DFT results

crystal, symmetry, case, method, remark, result
(102) LuTaRu₄Sn₂ surface, I4₁/amd, -, r2SCAN, -, vacuum work function 4.2 eV
VAu4, I4/m, (110) surface, r2SCAN, -, surface formation energy 1.2 J/m²
LaNiMn₂N₃, P4/nmm, -, r2SCAN, -, maximum local magnetic moment 3.20 Bohr magnetons; saturation magnetisation μ_0M_s 0.02 T; absolute spin polarisation at the Fermi level 38 %; min(E_non-FM) − EFM -67 meV per magnetic atom
AcNi₂Ge, R3̄m, -, r²SCAN with the coupling to phonons, -, γ (r2SCAN) 7.30 mJ/(mol K²)
LiMoO2, I41/amd, -, r²SCAN+U, -, shear modulus 91 GPa; Young modulus 223 GPa
Be₄SiP₄, P6₃mc, -, HSE06, -, theoretical energy gap 0.1 eV
(100) Zn₂MnO₃ surface, Cm, -, r²SCAN+U, -, surface formation energy 1.1 J/m²
cristobalite-type phosphorus oxynitride, I2₁2₁2₁, -, r²SCAN+rVV10, -, mean atomic volume 12 Å^3/atom
CuMoO₃, R3̄m, -, r²SCAN+U+rVV10, -, bulk modulus B 28 GPa
TiNb₂Mn₄Al, P4/mmm, -, r2SCAN, -, mean atomic volume 15 Å^3/atom
Mo4C, P4/nmm, -, r2SCAN, -, mean atomic volume 14 Å^3/atom
BaY₂Mg₂C₃, P1̄, -, r2SCAN, the magnetic order is undecided, net magnetization 0.0 Bohr magnetons per atom
(110) Cs₃SI surface, Pnma, -, r2SCAN, -, surface formation energy 0.1 J/m²
Li4Pm2TlIn, P4/mmm, -, r²SCAN+rVV10, -, bulk modulus B 46 GPa
Sc₂GaB₂, P3̄m1, -, r2SCAN, -, formation energy per atom -0.6 eV atom⁻¹
CoBe4Ga, F-43m, -, r2SCAN, -, bulk modulus B 161 GPa
AuAs2P, I-42d, (213) surface, r²SCAN+rVV10, -, surface formation energy 0.5 J/m²
VP2O7, P21, -, r²SCAN+U, -, formation energy per atom -2.5 eV atom⁻¹
MgZrIrAl, F4̄3m, -, r2SCAN, -, formation energy per atom -0.7 eV atom⁻¹
MgNb₂Si, Pmc2₁, -, r2SCAN, -, ρ_calc 5.53 g/cm³; signed distance to the hull of all other phases (positive above) 64 meV/atom; atomization energy per atom 5.24 eV atom⁻¹; density of states at the Fermi level 0.39 per eV per atom
Ta₃V, Pmm2, -, r2SCAN, -, mean atomic volume 17 Å^3/atom
CrNi₂Ga₂, Pmma, -, r2SCAN, -, net magnetization 0.0 Bohr magnetons per atom
BaLaNbO₅, P2₁/c, -, r2SCAN, -, "theoretical smallest direct band-gap energy Eg,dir 3.95 eV"
BaCo₂GeO₆, P6₃/m, NM calculation, r²SCAN+U, -, mean atomic volume 13 Å^3/atom
BaV₃Rh₅, Pnma, -, r2SCAN, -, mean atomic volume 17 Å^3/atom
SrZnS2, C2/c, -, r2SCAN, -, mean atomic volume 24 Å^3/atom
CsRbTe, P6̄2m, -, PBEsol, -, bulk modulus B 14 GPa
Cs₃Ca₇Cl₂F₁₅, Cmmm, -, r2SCAN, -, bulk modulus B 52 GPa
Mg₂AlBO₄F₂, Pnma, -, HSE06, -, theoretical energy gap 7.9 eV
YNb₃C₃, P3̄m1, -, r2SCAN, -, net magnetization 0.0 Bohr magnetons per atom
Hg4SiO4, Cc, -, r²SCAN+rVV10, -, net magnetization 0.0 Bohr magnetons per atom
CoBO3, R-3c, -, r²SCAN+U, -, net magnetization 0.0 Bohr magnetons per atom